Within B3LYP-D4/C-PCM, the third transition state in the aqueous cleavage of the Si-O bond of Si(OH)F2-OSiH3 (a cluster model of SiO2) by water (helped by HF) (3 further explicit waters, etchant at 1 mol/L, associative path; at this point: H transfer) is found to have a Si-O distance (bond to the leaving group) of 1.844 Å and a magnitude of the imaginary frequency of 525 cm-1.
the first transition state in the aqueous cleavage of the Si-O bond of SiF3-OSi(OH)3 (a cluster model of SiO2) by HF with acetic acid (3 further explicit waters, etchant at 1 mol/L, its parts already together, associative path; at this point: Si-F forms and H transfer) was studied in B3LYP-D4/C-PCM, where its Si-O distance (bond to the leaving group) equals 1.589 Å, its magnitude of the imaginary frequency equals 194 cm-1, its Si-F distance (forming bond) equals 2.325 Å and its angle between the forming bond and the bond to the leaving group equals 83 degrees.
the second intermediate in the aqueous cleavage of the Si-O bond of Si(OSiH3)2F-OSiH3 (a cluster model of SiO2) by F⁻ with NH4⁺ (3 further explicit waters, etchant at 1 mol/L, its parts already together, associative path; at this point: adduct) was studied in B3LYP-D4/C-PCM, where its Si-O distance (bond to the leaving group) equals 1.730 Å.
Within B3LYP-D4/C-PCM, the first transition state in the aqueous cleavage of the Si-O bond of SiF3-OAs(OH)2 (a cluster model of arsenic-doped oxide) by water (3 further explicit waters, in pure water, associative path; at this point: Si-O forms) is found to have a Si-O distance (bond to the leaving group) of 1.600 Å, a magnitude of the imaginary frequency of 160 cm-1, a Si-O distance (forming bond) of 2.269 Å and an angle between the forming bond and the bond to the leaving group of 81 degrees.
Within B3LYP-D4/C-PCM, the second intermediate in the aqueous cleavage of the Si-O bond of Si(OSiH3)(OH)2-OSiH3 (a cluster model of SiO2) by water (helped by F⁻) (3 further explicit waters, etchant at 1 mol/L, associative path; at this point: adduct) is found to have a Si-O distance (bond to the leaving group) of 1.764 Å.
Within B3LYP-D4/C-PCM, the third transition state in the aqueous cleavage of the Si-O bond of Si(OH)F2-OSiH3 (a cluster model of SiO2) by H3PO4 with H3O⁺ (3 further explicit waters, etchant at 1 mol/L, its parts already together, associative path; at this point: Si-O breaks) is found to have a Si-O distance (bond to the leaving group) of 2.300 Å and a magnitude of the imaginary frequency of 158 cm-1.
the second intermediate in the aqueous cleavage of the Si-O bond of Si(OSiH3)(OH)2-OH (a cluster model of SiO2) by HF (3 further explicit waters, etchant at 1 mol/L, associative path; at this point: adduct) was studied in B3LYP-D4/C-PCM, where its Si-O distance (bond to the leaving group) equals 1.677 Å, its Si-F distance (new bond) equals 1.715 Å and its angle between the new bond and the bond to the leaving group equals 92 degrees.
Within B3LYP-D4/C-PCM, the second transition state in the aqueous cleavage of the Si-O bond of Si-OH at a corner of the cage Si4O6, whose other corners bear H (a cluster model of SiO2) by HF (3 further explicit waters, etchant at 1 mol/L, associative path; at this point: H transfer) is found to have a Si-O distance (bond to the leaving group) of 1.785 Å and a magnitude of the imaginary frequency of 504 cm-1.
the third intermediate in the aqueous cleavage of the Si-O bond of SiF3-OSi(OH)2F (a cluster model of SiO2) by OH⁻ (3 further explicit waters, etchant at 1 mol/L, associative path; at this point: adduct) was studied in B3LYP-D4/C-PCM, where its Si-O distance (bond to the leaving group) equals 1.731 Å.
the first transition state in the aqueous cleavage of the Si-O bond of Si(CH3)2(CH2OC(O)(C(CH3)(=CH2)))-OCH2CH3 by OH⁻ (3 further explicit waters, etchant at 1 mol/L, associative path; at this point: Si-O forms and H transfer) was studied in B3LYP-D4/C-PCM, where its Si-O distance (bond to the leaving group) equals 1.739 Å, its magnitude of the imaginary frequency equals 812 cm-1, its Si-O distance (forming bond) equals 2.328 Å and its angle between the forming bond and the bond to the leaving group equals 175 degrees.
Within B3LYP-D4/C-PCM, the first intermediate in the aqueous cleavage of the Si-O bond of SiF3-OPO(OH)2 (a cluster model of phosphosilicate glass) by water (3 further explicit waters, in pure water, associative path; at this point: adduct) is found to have a Si-O distance (bond to the leaving group) of 1.652 Å.
Within B3LYP-D4/C-PCM, the second transition state in the aqueous cleavage of the Si-O bond of Si(OSi(OH)3)2F-OSi(OH)3 (a cluster model of SiO2) by water (3 further explicit waters, in pure water, associative path; at this point: H transfer) is found to have a Si-O distance (bond to the leaving group) of 1.662 Å and a magnitude of the imaginary frequency of 372 cm-1.
the intermediate in the aqueous cleavage of the Si-O bond of Si(OSiH3)3-OH (a cluster model of SiO2) by acid hydrolysis with H3O⁺ (3 further explicit waters, etchant at 1 mol/L, associative path; at this point: adduct) was studied in B3LYP-D4/C-PCM, where its Si-O distance (bond to the leaving group) equals 1.821 Å.
transition state 2 for aqueous-phase rupture of the Si–O bond by HF plus H$_{3}$O⁺ in a Si(OSiH$_{3}$)F$_{2}$-OSiH$_{3}$ cluster representing SiO$_{2}$ (3 further explicit waters, etchant at 1 mol/L, its parts already together, associative path; at this point: H transfer) was studied in B3LYP-D4/C-PCM, where its Si-O distance (bond to the leaving group) equals 1.796 Å and its magnitude of the imaginary frequency equals 478 cm-1.
Within B3LYP-D4/C-PCM, the second intermediate in the aqueous cleavage of the Si-O bond of SiF2-O in the ring SiF2O(SiH2O)4 (a cluster model of SiO2) by F⁻ (3 further explicit waters, etchant at 1 mol/L, associative path; at this point: adduct) is found to have a Si-O distance (bond to the leaving group) of 1.752 Å.
Within B3LYP-D4/C-PCM, the fourth intermediate in the aqueous cleavage of the Si-O bond of Si(OSiH3)F2-OSiH3 (a cluster model of SiO2) by water (helped by NH4⁺) (3 further explicit waters, etchant at 1 mol/L, associative path; at this point: adduct) is found to have a Si-O distance (bond to the leaving group) of 1.923 Å.
the gas-phase reaction Si(OCH3)3(CH2CH2CH3) + SiH3NHSiH3 → Si(OCH3)2(N(SiH3)2)(CH2CH2CH3) + CH3OH (second reactant: a molecular model of an imide bridge; surface modeled: silicon nitride) was studied in ωB97X-D3(BJ), where its Si-O distance (reacting bond in the first reactant) equals 1.64 Å, its Si-O Mayer bond order (reacting bond in the first reactant) equals 1.21, its Hirshfeld charge on the Si in the first reactant equals 0.51 e, its H-N distance (reacting bond in the second reactant) equals 1.01 Å and its H-N Mayer bond order (reacting bond in the second reactant) equals 0.91.
Within B3LYP-D4/C-PCM, the first transition state in the aqueous cleavage of the Si-O bond of Si(OH)2F-OSiH3 (a cluster model of SiO2) by acid hydrolysis with H3O⁺ (2 further explicit waters, etchant at 1 mol/L, associative path; at this point: Si-O forms and H transfer) is found to have a Si-O distance (bond to the leaving group) of 1.737 Å, a magnitude of the imaginary frequency of 74 cm-1, a Si-O distance (forming bond) of 2.078 Å and an angle between the forming bond and the bond to the leaving group of 178 degrees.
the first transition state in the aqueous cleavage of the Si-O bond of Si(OSiH3)2(CH3)-OSiH3 (a cluster model of a low-k organosilicate) by F⁻ (3 further explicit waters, etchant at 1 mol/L, associative path; at this point: Si-F forms) was studied in B3LYP-D4/C-PCM, where its Si-O distance (bond to the leaving group) equals 1.698 Å, its magnitude of the imaginary frequency equals 110 cm-1, its Si-F distance (forming bond) equals 2.231 Å and its angle between the forming bond and the bond to the leaving group equals 175 degrees.
the first transition state in the aqueous cleavage of the Si-O bond of Si(OH)3-OGa(OH)2(H2O) (a cluster model of a silicate of Ga) by F⁻ (3 further explicit waters, etchant at 1 mol/L, associative path; at this point: Si-F forms) was studied in B3LYP-D4/C-PCM, where its Si-O distance (bond to the leaving group) equals 1.696 Å, its magnitude of the imaginary frequency equals 167 cm-1, its Si-F distance (forming bond) equals 2.363 Å and its angle between the forming bond and the bond to the leaving group equals 175 degrees.
Within B3LYP-D4/C-PCM, the first transition state in the aqueous cleavage of the Si-O bond of Si(OSiH3)F2-OSiH3 (a cluster model of SiO2) by NH2O⁻ (3 further explicit waters, etchant at 1 mol/L, associative path; at this point: Si-O forms and H transfer) is found to have a Si-O distance (bond to the leaving group) of 1.612 Å, a magnitude of the imaginary frequency of 184 cm-1, a Si-O distance (forming bond) of 2.349 Å and an angle between the forming bond and the bond to the leaving group of 83 degrees.
Within B3LYP-D4/C-PCM, the second intermediate in the aqueous cleavage of the Si-O bond of C6H18O3Si3 (SMILES C[Si]1(C)O[Si](C)(C)[O:2][Si:1](C)(C)O1, between its mapped atoms) by acid hydrolysis with H3O⁺ (3 further explicit waters, etchant at 1 mol/L, associative path; at this point: adduct) is found to have a Si-O distance (bond to the leaving group) of 2.032 Å.
Within B3LYP-D4/C-PCM, Si(OH)$_{3}$–OSn(OH)$_{3}$ in aqueous solution (before reaction begins at the bond denoted by the dash) is found to have a Si-O distance (bond to the leaving group) of 1.633 Å.
Within PBE0-D3(BJ), gaseous SiI3OC(CH3)(CHC(CH3)(O)) is found to have a Si-O distance of 1.73 Å, a shortest Si-I distance of 2.470 Å and a longest Si-I distance of 2.56 Å.
Within B3LYP-D4/C-PCM, the first transition state in the aqueous cleavage of the Si-O bond of Si(OSiH3)F2-OSiH3 (a cluster model of SiO2) by water (3 further explicit waters, in pure water, associative path; at this point: Si-O forms) is found to have a Si-O distance (bond to the leaving group) of 1.621 Å, a magnitude of the imaginary frequency of 166 cm-1, a Si-O distance (forming bond) of 2.319 Å and an angle between the forming bond and the bond to the leaving group of 81 degrees.
Within B3LYP-D4/C-PCM, the first transition state in the aqueous cleavage of the Si-O bond of Si(OSiH3)2(OH)-OSiH3 (a cluster model of SiO2) by acid hydrolysis with H3O⁺ (3 further explicit waters, etchant at 1 mol/L, associative path; at this point: Si-O forms) is found to have a Si-O distance (bond to the leaving group) of 1.672 Å, a magnitude of the imaginary frequency of 98 cm-1, a Si-O distance (forming bond) of 2.250 Å and an angle between the forming bond and the bond to the leaving group of 178 degrees.
the transition state in the aqueous cleavage of the Si-O bond of SiH3-OSiH3 (a cluster model of hydrogen silsesquioxane) by water (helped by H3PO4) (3 further explicit waters, etchant at 1 mol/L, direct path with no adduct; at this point: Si-O forms, Si-O breaks and 3 H transfers) was studied in B3LYP-D4/C-PCM, where its Si-O distance (bond to the leaving group) equals 2.054 Å, its magnitude of the imaginary frequency equals 514 cm-1, its Si-O distance (forming bond) equals 1.833 Å and its angle between the forming bond and the bond to the leaving group equals 178 degrees.
the intermediate in the aqueous cleavage of the Si-O bond of Si(OH)F2-OH by OH⁻ (3 further explicit waters, etchant at 1 mol/L, associative path; at this point: adduct) was studied in B3LYP-D4/C-PCM, where its Si-O distance (bond to the leaving group) equals 1.685 Å.
Within B3LYP-D4/C-PCM, the second intermediate in the aqueous cleavage of the Si-O bond of Si(OH)3-OHf(OH)3 (a cluster model of a silicate of Hf) by water (helped by H3PO4) (3 further explicit waters, etchant at 1 mol/L, associative path; at this point: adduct) is found to have a Si-O distance (bond to the leaving group) of 1.821 Å.
Within B3LYP-D4/C-PCM, the fourth transition state in the aqueous cleavage of the Si-O bond of SiF3-OGe(OH)3 (a cluster model of SiGe's oxide) by water (helped by H3PO4) (3 further explicit waters, etchant at 1 mol/L, associative path; at this point: H transfer) is found to have a Si-O distance (bond to the leaving group) of 1.659 Å and a magnitude of the imaginary frequency of 609 cm-1.
TS2 for aqueous Si–O hydrolysis of Si(OH)$_{3}$-OSiF$_{3}$ (SiO$_{2}$ cluster model) by H2O (3 further explicit waters, in pure water, associative path; at this point: H transfer) was studied in B3LYP-D4/C-PCM, where its Si-O distance (bond to the leaving group) equals 1.792 Å and its magnitude of the imaginary frequency equals 487 cm-1.
Within B3LYP-D4/C-PCM, the first transition state in the aqueous cleavage of the Si-O bond of Si(OH)2(O⁻)-OSiH3 (a cluster model of SiO2 in an alkali) by water (helped by H3PO4) (3 further explicit waters, etchant at 1 mol/L, associative path; at this point: Si-O forms) is found to have a Si-O distance (bond to the leaving group) of 1.673 Å, a magnitude of the imaginary frequency of 120 cm-1, a Si-O distance (forming bond) of 2.214 Å and an angle between the forming bond and the bond to the leaving group of 176 degrees.